Computed values

DFT (r2SCAN) predicts that Be2Mo3 (P4/mbm) has a net magnetic moment of 0.00 μB/atom.

DFT (r2SCAN) predicts that Nb3ScS6 (P6322) has a density of 4.52 g/cm³, an energy above competing phases of -50 meV/atom and a cohesive energy of 5.71 eV/atom.